Crystal  Space group  Method  Remark  Highest zone-center phonon [cm⁻¹]
V7Cu  Im-3m  MACE-MPA-0 (machine-learned potential)  without LO-TO splitting  249
MnPt5Fe2  I4/mmm  PBEsol  not the ground state; without LO-TO splitting  244